* SnH3BrClF (Pnma): HSE06+D3(BJ) calculated band gap 4.1 eV
* GeF4 (I-43m), pressure: 2 GPa: rev-vdW-DF2 calculated band gap 4.9 eV
* Ga4Cu2La3 (C2/m): PBEsol calculated band gap 0.0 eV
* PbGe2F6 (C2/m): rVV10 calculated band gap 3.2 eV
* MgMnCoPt (P-42m), +2% biaxial strain in the (100) plane: HSE06 calculated band gap 0.0 eV
* Pd2SmCaAs2 (P-3m1): PBEsol+SOC calculated band gap 0.0 eV
* Cu2CdSiTe4 (Ama2): ωB97X calculated band gap 5.2 eV
* Bi2O3 (P31c), -3.6% equibiaxial strain in (0001), other strain components zero: DSH calculated band gap 2.3 eV; vs observed: unstrained Bi2O3 (phase not stated): band gap 2.8 eV (300 K, direct)
* TiAl2O5 (Pnnm): r2SCAN calculated band gap 4.2 eV
* GaFeRbF6 (P312), strained +3.6% in shear between [0001] and [1-100]: r2SCAN (remark: doubtful: the cells may differ in a second way, such as a distortion that only some of them made, so their differences needn't come from the stated change) calculated band gap 1.2 eV
* Ga2SeS (P2/m), uniaxial strain ∥ [010]: +0.5%: PBEsol calculated band gap 1.3 eV
* α-cristobalite SiO2, strained +2.25% in shear between [001] and [100]: WC calculated band gap 5.8 eV; vs observed: unstrained SiO2 (quartz, P3121): band gap 9.0 eV (approximate)